With r²SCAN+rVV10 and r²SCAN, we obtain for Cd3Se2S (Cc) (remark: signs depend on the cell's orientation) a piezoelectric stress coefficient (e11) of 0.21 C/m², a piezoelectric stress coefficient (e12) of -0.21 C/m², a piezoelectric stress coefficient (e13) of -0.01 C/m², a piezoelectric stress coefficient (e15) of 0.15 C/m², a piezoelectric stress coefficient (e24) of 0.15 C/m² and a piezoelectric stress coefficient (e26) of -0.21 C/m². Calculations on lacunar spinel AlMo₄S₈ (F-43m) with r²SCAN and HSE06 (remark: signs depend on the cell's orientation) yield a piezoelectric stress coefficient (e14) of 0.00 C/m². With r2SCAN, we obtain for TaSb₃O₈ (Pc) (remark: signs depend on the cell's orientation) a piezoelectric stress coefficient (e11) of -0.13 C/m², a piezoelectric stress coefficient (e12) of -0.09 C/m², a piezoelectric stress coefficient (e13) of -0.06 C/m², a piezoelectric stress coefficient (e15) of 0.55 C/m², a piezoelectric stress coefficient (e24) of -0.58 C/m² and a piezoelectric stress coefficient (e26) of 0.31 C/m². Calculations on AuAsS (Pca2₁) with r²SCAN+rVV10 and r²SCAN (remark: signs depend on the cell's orientation) yield a piezoelectric stress coefficient (e15) of -0.01 C/m², a piezoelectric stress coefficient (e24) of 0.12 C/m², a piezoelectric stress coefficient (e31) of -0.13 C/m², a piezoelectric stress coefficient (e32) of 0.12 C/m² and a piezoelectric stress coefficient (e33) of 0.32 C/m². With r²SCAN+rVV10 and r²SCAN, we obtain for HgZnSeS (R3m) (remark: signs depend on the cell's orientation) a piezoelectric stress coefficient (e15) of 0.27 C/m², a piezoelectric stress coefficient (e22) of 0.36 C/m², a piezoelectric stress coefficient (e31) of 0.18 C/m² and a piezoelectric stress coefficient (e33) of -0.43 C/m². Calculations on Sr₃Gd₄O₉ (R3) with r²SCAN and HSE06 (remark: signs depend on the cell's orientation) yield a piezoelectric stress coefficient (e11) of 0.09 C/m², a piezoelectric stress coefficient (e14) of 0.09 C/m², a piezoelectric stress coefficient (e15) of -0.23 C/m², a piezoelectric stress coefficient (e22) of -0.04 C/m², a piezoelectric stress coefficient (e31) of 0.08 C/m² and a piezoelectric stress coefficient (e33) of -0.65 C/m². Calculations on BaAg2SiSe3S (P1) with r²SCAN+rVV10 and r²SCAN (remark: signs depend on the cell's orientation) yield a piezoelectric stress coefficient (e21) of -0.07 C/m², a piezoelectric stress coefficient (e22) of 0.16 C/m², a piezoelectric stress coefficient (e23) of 0.02 C/m², a piezoelectric stress coefficient (e24) of -0.04 C/m², a piezoelectric stress coefficient (e25) of -0.02 C/m² and a piezoelectric stress coefficient (e26) of 0.03 C/m². Calculations on ZnSn₂Se₄ (C2) with r²SCAN+rVV10 and r²SCAN (remark: signs depend on the cell's orientation) yield a piezoelectric stress coefficient (e34) of -0.06 C/m² and a piezoelectric stress coefficient (e36) of 0.22 C/m². Calculations on Ca₃Fe₂N₄ (Imm2) with r²SCAN and HSE06 (remark: signs depend on the cell's orientation) yield a piezoelectric stress coefficient (e15) of 0.27 C/m², a piezoelectric stress coefficient (e24) of -0.24 C/m², a piezoelectric stress coefficient (e31) of 0.63 C/m², a piezoelectric stress coefficient (e32) of -1.09 C/m² and a piezoelectric stress coefficient (e33) of 0.23 C/m². Calculations on Ca₃Al₃SbSi₂O₁₄ (P321) with r2SCAN (remark: signs depend on the cell's orientation) yield a piezoelectric stress coefficient (e11) of -0.37 C/m² and a piezoelectric stress coefficient (e14) of 0.40 C/m². Calculations on AgMg₂WO₆ (P1) with r²SCAN and HSE06 (remark: signs depend on the cell's orientation) yield a piezoelectric stress coefficient (e11) of 0.20 C/m², a piezoelectric stress coefficient (e12) of 0.36 C/m², a piezoelectric stress coefficient (e13) of 0.23 C/m², a piezoelectric stress coefficient (e14) of -0.73 C/m², a piezoelectric stress coefficient (e15) of -0.11 C/m² and a piezoelectric stress coefficient (e16) of 0.09 C/m². With r²SCAN+U and HSE06, we obtain for Ba₃FeSbO₇ (I4mm) (remark: signs depend on the cell's orientation) a piezoelectric stress coefficient (e15) of -0.32 C/m², a piezoelectric stress coefficient (e31) of -0.18 C/m² and a piezoelectric stress coefficient (e33) of -1.07 C/m². With r2SCAN, we obtain for InGa₂N₃ (Cmc2₁) (remark: signs depend on the cell's orientation) a piezoelectric stress coefficient (e15) of 0.37 C/m², a piezoelectric stress coefficient (e24) of 0.32 C/m², a piezoelectric stress coefficient (e31) of 0.52 C/m², a piezoelectric stress coefficient (e32) of 0.50 C/m² and a piezoelectric stress coefficient (e33) of -1.07 C/m². With r²SCAN+U and HSE06, we obtain for CaMn2(P2O7)2 (P1) (remark: signs depend on the cell's orientation) a piezoelectric stress coefficient (e11) of -0.09 C/m², a piezoelectric stress coefficient (e12) of 0.12 C/m², a piezoelectric stress coefficient (e13) of 0.04 C/m², a piezoelectric stress coefficient (e14) of 0.06 C/m², a piezoelectric stress coefficient (e15) of 0.07 C/m² and a piezoelectric stress coefficient (e16) of -0.11 C/m². Calculations on AgAuCr₂Se₄ (P-6m2) with r²SCAN and PBEsol+U (remark: signs depend on the cell's orientation) yield a piezoelectric stress coefficient (e22) of 0.03 C/m². Calculations on Ag₂CdSiSe₃S (Cm) with r²SCAN+rVV10 and r²SCAN (remark: signs depend on the cell's orientation) yield a piezoelectric stress coefficient (e11) of 0.02 C/m², a piezoelectric stress coefficient (e12) of -0.09 C/m², a piezoelectric stress coefficient (e13) of -0.05 C/m², a piezoelectric stress coefficient (e15) of -0.29 C/m², a piezoelectric stress coefficient (e24) of 0.25 C/m² and a piezoelectric stress coefficient (e26) of 0.00 C/m². With r2SCAN, we obtain for CaY₂ZrO₆ (R3) (remark: signs depend on the cell's orientation) a piezoelectric stress coefficient (e11) of -0.12 C/m², a piezoelectric stress coefficient (e14) of 0.07 C/m², a piezoelectric stress coefficient (e15) of -0.18 C/m², a piezoelectric stress coefficient (e22) of -0.01 C/m², a piezoelectric stress coefficient (e31) of -0.31 C/m² and a piezoelectric stress coefficient (e33) of -0.64 C/m². With r2SCAN, we obtain for MnAlSi (I4mm) (remark: signs depend on the cell's orientation) a piezoelectric stress coefficient (e15) of 0.82 C/m², a piezoelectric stress coefficient (e31) of -0.03 C/m² and a piezoelectric stress coefficient (e33) of -2.07 C/m². With r²SCAN+rVV10 and r²SCAN, we obtain for Sr₃SnSe₄ (Pmm2) (remark: signs depend on the cell's orientation) a piezoelectric stress coefficient (e15) of 1.01 C/m², a piezoelectric stress coefficient (e24) of -0.04 C/m², a piezoelectric stress coefficient (e31) of 0.11 C/m², a piezoelectric stress coefficient (e32) of 0.11 C/m² and a piezoelectric stress coefficient (e33) of 0.57 C/m². With r²SCAN+rVV10 and r²SCAN, we obtain for ZnInGaTe₂Se₂ (C2) (remark: signs depend on the cell's orientation) a piezoelectric stress coefficient (e14) of -0.04 C/m², a piezoelectric stress coefficient (e16) of -0.16 C/m², a piezoelectric stress coefficient (e21) of -0.16 C/m², a piezoelectric stress coefficient (e22) of -0.02 C/m², a piezoelectric stress coefficient (e23) of 0.15 C/m² and a piezoelectric stress coefficient (e25) of -0.04 C/m². With r²SCAN+rVV10 and r²SCAN, we obtain for Ca4Bi2Te (I-42d) (remark: signs depend on the cell's orientation) a piezoelectric stress coefficient (e14) of 0.20 C/m² and a piezoelectric stress coefficient (e36) of 0.25 C/m². Calculations on HfSnSi2O7 (C2) with r2SCAN (remark: signs depend on the cell's orientation) yield a piezoelectric stress coefficient (e34) of -0.01 C/m² and a piezoelectric stress coefficient (e36) of -0.15 C/m². With r²SCAN+rVV10 and r²SCAN, we obtain for CuZn₂GaTe₄ (I-42m) (remark: signs depend on the cell's orientation) a piezoelectric stress coefficient (e14) of -0.07 C/m² and a piezoelectric stress coefficient (e36) of -0.07 C/m². With r2SCAN, we obtain for BaSc₂F₈ (C2) (remark: signs depend on the cell's orientation) a piezoelectric stress coefficient (e34) of -0.18 C/m² and a piezoelectric stress coefficient (e36) of -0.24 C/m². With r²SCAN+rVV10 and r²SCAN, we obtain for Sr₂GeSe₄ (P2₁) (remark: signs depend on the cell's orientation) a piezoelectric stress coefficient (e14) of 0.00 C/m², a piezoelectric stress coefficient (e16) of 0.06 C/m², a piezoelectric stress coefficient (e21) of 0.06 C/m², a piezoelectric stress coefficient (e22) of 0.77 C/m², a piezoelectric stress coefficient (e23) of -0.02 C/m² and a piezoelectric stress coefficient (e25) of -0.03 C/m². With r²SCAN+rVV10 and r²SCAN, we obtain for Hg₃BeTe₄ (P-43m) (remark: signs depend on the cell's orientation) a piezoelectric stress coefficient (e14) of 0.10 C/m². With r2SCAN, we obtain for RuSi₄P₄ (P1) (remark: signs depend on the cell's orientation) a piezoelectric stress coefficient (e11) of 0.24 C/m², a piezoelectric stress coefficient (e12) of 0.08 C/m², a piezoelectric stress coefficient (e13) of -0.04 C/m², a piezoelectric stress coefficient (e14) of 0.01 C/m², a piezoelectric stress coefficient (e15) of 0.03 C/m² and a piezoelectric stress coefficient (e16) of -0.03 C/m². Calculations on Na₄Ga₃Ge₃O₁₂Cl sodalite with r2SCAN (remark: signs depend on the cell's orientation) yield a piezoelectric stress coefficient (e14) of 0.18 C/m². Calculations on Gd4Zr3O12 (P1) with r²SCAN and HSE06 (remark: signs depend on the cell's orientation) yield a piezoelectric stress coefficient (e21) of 0.13 C/m², a piezoelectric stress coefficient (e22) of 0.45 C/m², a piezoelectric stress coefficient (e23) of 0.83 C/m², a piezoelectric stress coefficient (e24) of -0.35 C/m², a piezoelectric stress coefficient (e25) of -0.28 C/m² and a piezoelectric stress coefficient (e26) of -0.25 C/m². With r²SCAN+U and HSE06, we obtain for MnGeTeO₆ (P312) (remark: signs depend on the cell's orientation) a piezoelectric stress coefficient (e14) of -0.07 C/m² and a piezoelectric stress coefficient (e22) of -0.02 C/m². With r2SCAN, we obtain for Ag₃WO₃F₃ (R3) (remark: signs depend on the cell's orientation) a piezoelectric stress coefficient (e11) of 0.11 C/m², a piezoelectric stress coefficient (e14) of 0.19 C/m², a piezoelectric stress coefficient (e15) of -0.35 C/m², a piezoelectric stress coefficient (e22) of -0.12 C/m², a piezoelectric stress coefficient (e31) of -0.97 C/m² and a piezoelectric stress coefficient (e33) of -0.19 C/m². With r²SCAN+rVV10 and r²SCAN, we obtain for NH4BAsO4F (Cc) (remark: signs depend on the cell's orientation) a piezoelectric stress coefficient (e11) of -0.03 C/m², a piezoelectric stress coefficient (e12) of -0.07 C/m², a piezoelectric stress coefficient (e13) of -0.05 C/m², a piezoelectric stress coefficient (e15) of 0.01 C/m², a piezoelectric stress coefficient (e24) of -0.01 C/m² and a piezoelectric stress coefficient (e26) of -0.15 C/m².